DFT results

## ScZnSn (Pnma)
DFT-r2SCAN results
volume: 20.2 Å³/atom

## SbSeBr (P3m1)
rVV10 results
volume: 30.5 Å³/atom

## Ru5Pt4 (I4/mmm)
SevenNet-l3i5 (machine-learned potential) results
volume: 14.6 Å³/atom

## LaY2Ag3 (P4/mmm)
DFT-r2SCAN results
volume: 25.0 Å³/atom